{"formula": "Tl2UTe2O8", "sg": "P-1, No. 2", "xc": "DFT-HSE06", "computed band gap [eV]": 3.28}
{"formula": "KLaGeSe4", "sg": "P21, No. 4", "xc": "r²SCAN+rVV10", "computed band gap [eV]": 2.00}